Calculated properties

B20 CrSi(001) surface (11.4 Å film) was studied in PBEsol (remark: doubtful), where its average nearest-neighbor distance equals 2.300 angstrom, its film thickness measured between the outermost atomic centers equals 9.973 angstrom and its shortest interatomic contact equals 2.207 angstrom. The (101) facet of tetragonal europium iron arsenide (EuFe2As2) [I4/mmm] (3.7 Å film) was studied in PBEsol, where its average nearest-neighbor distance equals 2.418 angstrom, its film thickness measured between the outermost atomic centers equals 2.949 angstrom and its shortest interatomic contact equals 2.289 angstrom. The (100) surface of PtPdGeSi [Pmn21] (7.1 Å film) was studied in PBEsol, where its average nearest-neighbor distance equals 2.405 angstrom, its film thickness measured between the outermost atomic centers equals 5.489 angstrom and its shortest interatomic contact equals 2.337 angstrom. The (11-20) facet of hexagonal niobium carbide (NbC) [P63/mmc] (4.7 Å film) was studied in PBEsol, where its average nearest-neighbor distance equals 2.126 angstrom, its film thickness measured between the outermost atomic centers equals 3.112 angstrom and its shortest interatomic contact equals 2.095 angstrom. Within PBE, the (100) surface of Ru2Ir [Immm] (5.4 Å film) is found to have an average nearest-neighbor distance of 2.559 angstrom, a film thickness measured between the outermost atomic centers of 3.701 angstrom and a shortest interatomic contact of 2.548 angstrom. The (010) surface of MgCd3S2Se2 [Cm] (8.4 Å film) was studied in PBEsol, where its average nearest-neighbor distance equals 2.481 angstrom, its film thickness measured between the outermost atomic centers equals 6.917 angstrom and its shortest interatomic contact equals 2.380 angstrom. Within PBEsol, the (001) facet of tetragonal scandium indium nitride (ScInN2) [I41/amd] (6.8 Å film) is found to have an average nearest-neighbor distance of 2.201 angstrom, a film thickness measured between the outermost atomic centers of 4.605 angstrom and a shortest interatomic contact of 2.103 angstrom. Within PBEsol, the (001) facet of orthorhombic strontium calcium silicide (SrCaSi) [Pnma] (4.5 Å film) is found to have an average nearest-neighbor distance of 2.944 angstrom, a film thickness measured between the outermost atomic centers of 2.701 angstrom and a shortest interatomic contact of 2.895 angstrom.